DFT results

The (130) surface of NaY2CuSe4 (space group Cmcm) was studied in r²SCAN, where its surface energy equals 0.48 J m⁻².
Within r²SCAN, ThNH (space group P4/nmm, tetragonal) is found to have an atomic volume of 15.8 Å^3/atom.